{"compound": "Hf2 S1 Se5 W1", "space_group": "#8", "system": "on the lattice of VHf2SSe5", "method": "optB88-vdW", "mean density of states in a window of roughly ±0.2 eV centred on EF [states/eV per atom]": 0.533}
{"compound": "Cu3 Se2", "space_group": "#155", "system": "+2.4% biaxial strain in the (0001) plane", "method": "HSE12s", "mean density of states in a window of roughly ±0.2 eV centred on EF [states/eV per atom]": 0.505}
{"compound": "In1 W3", "space_group": "#123", "method": "DFT-HSE06", "mean density of states in a window of roughly ±0.2 eV centred on EF [states/eV per atom]": 0.429, "polycrystalline shear modulus in the Voigt-Reuss-Hill approximation [GPa]": 96.59, "E_VRH [GPa]": 250.0, "elastic stiffness constant C11 [GPa]": 298.1, "elastic stiffness constant C12 [GPa]": 201.4, "elastic stiffness constant C13 [GPa]": 147.2}
{"compound": "Ti2Al5", "space_group": "R-3m", "method": "DFT-r2SCAN", "mean density of states in a window of roughly ±0.2 eV centred on EF [states/eV per atom]": 0.570}
{"compound": "USn", "space_group": "P4/mmm", "method": "PBEsol+SOC", "mean density of states in a window of roughly ±0.2 eV centred on EF [states/eV per atom]": 2.269, "highest spin moment of any atom [μB]": 1.690, "largest absolute orbital contribution to an atom's magnetic moment [μB]": 0.937}
{"compound": "As2 Au1 Si4", "space_group": "#12", "system": "on the lattice of AuSi4P2", "method": "optB88-vdW", "mean density of states in a window of roughly ±0.2 eV centred on EF [states/eV per atom]": 0.255}
{"compound": "ordered SrIrGe₀.₅Si₀.₅", "space_group": "#99", "method": "vdW-DF2", "mean density of states in a window of roughly ±0.2 eV centred on EF [states/eV per atom]": 0.550}
{"compound": "BaAgCuPb2", "space_group": "P4/nmm", "method": "DFT-r2SCAN", "mean density of states in a window of roughly ±0.2 eV centred on EF [states/eV per atom]": 0.478}
{"compound": "Co1 Ge1 Pt1 Si1", "space_group": "#6", "system": "on the lattice of PtPdGeSi", "method": "BLYP", "mean density of states in a window of roughly ±0.2 eV centred on EF [states/eV per atom]": 0.548}
{"compound": "Al1 Fe2 V1", "space_group": "#123", "method": "DFT-r2SCAN", "mean density of states in a window of roughly ±0.2 eV centred on EF [states/eV per atom]": 0.359, "Fermi velocity averaged over the Fermi surface [10⁵ m/s]": 2.078}
{"compound": "Mo1 Nb1 Te6 Ti1", "space_group": "#156", "method": "r2SCAN+rVV10", "mean density of states in a window of roughly ±0.2 eV centred on EF [states/eV per atom]": 0.475}
{"compound": "Nb1 Pt2 S1 Se5", "space_group": "#156", "system": "at 1 GPa", "method": "r2SCAN+D3(BJ)", "mean density of states in a window of roughly ±0.2 eV centred on EF [states/eV per atom]": 0.286}